Calculated properties

* YAu2ZnGa (space group I-4m2), 197Au Mössbauer spectrum: r2SCAN meta-GGA quadrupole splitting ΔE_Q of Au -2.28 mm/s, V_zz at the Au nucleus -21.5 ×10²¹ V/m², asymmetry parameter η of the Au EFG tensor 0.04
* Ca2AuZn3Ge4 (space group P-4m2), 197Au Mössbauer spectrum: r2SCAN meta-GGA quadrupole splitting ΔE_Q of Au -0.86 mm/s, V_zz at the Au nucleus -8.12 ×10²¹ V/m², asymmetry parameter η of the Au EFG tensor 0.00
* tetragonal LaIr2B2C (space group I4/mmm), 193Ir nuclear gamma resonance (NGR) spectrum: r2SCAN meta-GGA quadrupole splitting ΔE_Q of Ir 5.61 mm/s, V_zz at the Ir nucleus 36.4 ×10²¹ V/m², asymmetry parameter η of the Ir EFG tensor 0.00
* AgCoIrO6 (space group P-31c), 193Ir Mössbauer spectrum: r2SCAN meta-GGA quadrupole splitting ΔE_Q of Ir -0.51 mm/s, V_zz at the Ir nucleus -2.93 ×10²¹ V/m², asymmetry parameter η of the Ir EFG tensor 0.93
* orthorhombic barium calcium gold nitride (BaCaAuN) (space group Cmcm), 197Au nuclear gamma resonance (NGR) spectrum: r2SCAN meta-GGA quadrupole splitting ΔE_Q of Au 1.24 mm/s, V_zz at the Au nucleus 10.8 ×10²¹ V/m², asymmetry parameter η of the Au EFG tensor 0.73
* tetragonal LiIrSn4 intermetallic (space group I4/mcm), 193Ir nuclear gamma resonance (NGR) spectrum: r2SCAN meta-GGA quadrupole splitting ΔE_Q of Ir 0.04 mm/s, V_zz at the Ir nucleus 0.29 ×10²¹ V/m², asymmetry parameter η of the Ir EFG tensor 0.00
* Rb3AuSn4 (space group Pmmn), 197Au Mössbauer spectrum: r2SCAN meta-GGA quadrupole splitting ΔE_Q of Au -4.32 mm/s, V_zz at the Au nucleus -40.6 ×10²¹ V/m², asymmetry parameter η of the Au EFG tensor 0.15
* monoclinic yttrium magnesium iridium oxide (Y2MgIrO6) (space group P21/c), 193Ir nuclear gamma resonance (NGR) spectrum: r2SCAN meta-GGA quadrupole splitting ΔE_Q of Ir -4.74 mm/s, V_zz at the Ir nucleus -30.5 ×10²¹ V/m², asymmetry parameter η of the Ir EFG tensor 0.21